Calculated properties

- InGaSeTe, sheet: HSE06@PBE (remark: doubtful) electron affinity χ 3.99 eV